DFT results

Formula & Symmetry & Functional & Theoretical E$_{g}$ [eV] \\
\hline
LuHBr$_{2}$ & P6$_{3}$/mmc, hexagonal & HSE06+D3(BJ) & 4.56 \\